Calculated properties

With rev-vdW-DF2, we obtain for Rb4Pd2AsP3 [Pm] an energy of mixing from Rb2PdP2 and Rb2PdAs2 in the Cmcm structure of 2.804 meV/atom.